triclinic BrCl6HTc [P1, triclinic] by r2SCAN+rVV10 → average QTAIM atomic volume of Tc 12.5 Å3, average QTAIM atomic volume of H 2.6 Å3, average QTAIM atomic volume of Br 33.8 Å3, average QTAIM atomic volume of Cl 28.2 Å3
monoclinic MoTa5 [C2/m, monoclinic] by r2SCAN meta-GGA → average QTAIM atomic volume of Ta 17.5 Å3, average QTAIM atomic volume of Mo 18.2 Å3
rhombohedral Ba2GaInPt6 [R-3m, rhombohedral] by r2SCAN meta-GGA → average QTAIM atomic volume of Ba 27.4 Å3, average QTAIM atomic volume of Pt 24.1 Å3, average QTAIM atomic volume of In 19.0 Å3, average QTAIM atomic volume of Ga 12.5 Å3
tetragonal BInO2 [P41, tetragonal] by r2SCAN meta-GGA → average QTAIM atomic volume of In 30.3 Å3, average QTAIM atomic volume of B 1.4 Å3, average QTAIM atomic volume of O 14.6 Å3
Sr3Ge2Si2 [C2/m] by r2SCAN meta-GGA → average QTAIM atomic volume of Sr 20.7 Å3, average QTAIM atomic volume of Ge 34.9 Å3, average QTAIM atomic volume of Si 27.4 Å3
tetragonal CaLa14Sr [P4/mmm, tetragonal] by r2SCAN meta-GGA → average QTAIM atomic volume of Sr 25.9 Å3, average QTAIM atomic volume of Ca 20.4 Å3, average QTAIM atomic volume of La 42.4 Å3
C7H11NO3S [Cc] by r2SCAN+rVV10 → average QTAIM atomic volume of C 7.9 Å3, average QTAIM atomic volume of H 6.0 Å3, average QTAIM atomic volume of O 16.6 Å3, average QTAIM atomic volume of N 11.3 Å3, average QTAIM atomic volume of S 5.7 Å3
tetragonal GaSi3Sr2Zn4 [P-4m2, tetragonal] by r2SCAN meta-GGA → average QTAIM atomic volume of Sr 18.2 Å3, average QTAIM atomic volume of Zn 16.6 Å3, average QTAIM atomic volume of Ga 19.9 Å3, average QTAIM atomic volume of Si 23.1 Å3
monoclinic Cd2Cl6CsLi [C2/c, monoclinic] by r2SCAN+rVV10 → average QTAIM atomic volume of Cs 38.4 Å3, average QTAIM atomic volume of Li 3.7 Å3, average QTAIM atomic volume of Cd 18.4 Å3, average QTAIM atomic volume of Cl 34.5 Å3
orthorhombic GaNi2O7Sr2Y [Ima2, orthorhombic] by r2SCAN+U → average QTAIM atomic volume of Sr 16.1 Å3, average QTAIM atomic volume of Y 12.3 Å3, average QTAIM atomic volume of Ni 9.7 Å3, average QTAIM atomic volume of Ga 9.5 Å3, average QTAIM atomic volume of O 13.8 Å3
hexagonal Ge3SSc5 [P63/mcm, hexagonal] by r2SCAN meta-GGA → average QTAIM atomic volume of Sc 11.7 Å3, average QTAIM atomic volume of Ge 30.9 Å3, average QTAIM atomic volume of S 20.9 Å3
hexagonal Mg2O8Ti3 [P63mc, hexagonal] by r2SCAN meta-GGA → average QTAIM atomic volume of Mg 4.9 Å3, average QTAIM atomic volume of Ti 6.9 Å3, average QTAIM atomic volume of O 13.9 Å3
monoclinic AuCa6N3 [P21/m, monoclinic] by r2SCAN meta-GGA → average QTAIM atomic volume of Ca 15.6 Å3, average QTAIM atomic volume of Au 47.2 Å3, average QTAIM atomic volume of N 22.0 Å3
tetragonal AuBi3Pd4Sr2 [P-4m2, tetragonal] by r2SCAN+rVV10 → average QTAIM atomic volume of Sr 20.1 Å3, average QTAIM atomic volume of Pd 22.8 Å3, average QTAIM atomic volume of Au 25.3 Å3, average QTAIM atomic volume of Bi 27.9 Å3
NbV2Pd9 [P4/mmm] by r2SCAN meta-GGA → average QTAIM atomic volume of Nb 12.6 Å3, average QTAIM atomic volume of V 10.4 Å3, average QTAIM atomic volume of Pd 16.2 Å3
Sr2SnO4 [Pbam] by r2SCAN meta-GGA → average QTAIM atomic volume of Sr 16.4 Å3, average QTAIM atomic volume of Sn 10.9 Å3, average QTAIM atomic volume of O 15.0 Å3
tetragonal IrPd2Pt9 [P4/mmm, tetragonal] by r2SCAN meta-GGA → average QTAIM atomic volume of Ir 14.8 Å3, average QTAIM atomic volume of Pd 13.5 Å3, average QTAIM atomic volume of Pt 15.5 Å3
monoclinic calcium hypophosphite [C2/c, monoclinic] by r2SCAN+rVV10 → average QTAIM atomic volume of Ca 12.0 Å3, average QTAIM atomic volume of H 10.0 Å3, average QTAIM atomic volume of P 4.8 Å3, average QTAIM atomic volume of O 18.1 Å3
tetragonal CsF5K2Pd [P4/mbm, tetragonal] by r2SCAN meta-GGA → average QTAIM atomic volume of Cs 33.3 Å3, average QTAIM atomic volume of K 18.4 Å3, average QTAIM atomic volume of Pd 19.2 Å3, average QTAIM atomic volume of F 15.4 Å3
tetragonal AlNb2Pt9 [P4/mmm, tetragonal] by r2SCAN meta-GGA → average QTAIM atomic volume of Nb 11.6 Å3, average QTAIM atomic volume of Pt 17.3 Å3, average QTAIM atomic volume of Al 5.9 Å3
tetragonal Al2B2Co5Ge [P4/mbm, tetragonal] by r2SCAN meta-GGA → average QTAIM atomic volume of Co 12.2 Å3, average QTAIM atomic volume of Al 5.2 Å3, average QTAIM atomic volume of Ge 12.6 Å3, average QTAIM atomic volume of B 8.2 Å3
tetragonal FeInNpO6 [P42nm, tetragonal] by r2SCAN+U → average QTAIM atomic volume of Fe 7.7 Å3, average QTAIM atomic volume of In 11.5 Å3, average QTAIM atomic volume of Np 14.0 Å3, average QTAIM atomic volume of O 13.2 Å3
hexagonal Al2HfNi4Zr [P-6m2, hexagonal] by r2SCAN meta-GGA → average QTAIM atomic volume of Hf 13.5 Å3, average QTAIM atomic volume of Zr 13.6 Å3, average QTAIM atomic volume of Ni 18.0 Å3, average QTAIM atomic volume of Al 7.8 Å3
monoclinic GaInMg5 [C2/c, monoclinic] by r2SCAN meta-GGA → average QTAIM atomic volume of Mg 10.2 Å3, average QTAIM atomic volume of In 53.4 Å3, average QTAIM atomic volume of Ga 49.1 Å3